DFT results

| formula | symmetry | system | method | remark | result |
|---|---|---|---|---|---|
| InNbO4 | P2/c | +1.6% uniaxial strain along [100] | DD-r2SCANH | - | calculated lowest direct bandgap 5.491 eV |
| Sc4InGaN2 | P-6m2 | - | MACE-MPA-0 (machine-learned potential) | without LO-TO splitting | ω_max(Γ) 414 cm⁻¹ |
| GaAlSe2 | P-6m2, #187 | - | HSE06+D3 | - | calculated lowest direct bandgap 2.396 eV; Voigt–Reuss–Hill shear modulus 15.27 GPa; E_VRH 38.20 GPa; second-order elastic constant C11 98.57 GPa; second-order elastic constant C12 25.14 GPa; second-order elastic constant C13 6.12 GPa |
| Co2Al | P63/mmc, #194 | with the lattice vectors of Pd2Al | PBEsol+SOC | - | net magnetization 0.85 Bohr magnetons per atom |